At the r2SCAN+rVV10 level, In$_4$ZrS$_8$ (R3m, no. 160) shows a theoretical band gap E$_g$ of 1.5 eV.
At the HSE level, Ba$_3$SnSeS$_3$ (R3m, no. 160) shows a theoretical band gap E$_g$ of 1.9 eV.
At the HSE level, Zn6PtO8 (Pnnm) shows a theoretical band gap E$_g$ of 2.5 eV.
According to r2SCAN+rVV10, GeSbAsO$_6$ (P3, no. 143) has a theoretical band gap E$_g$ of 2.5 eV.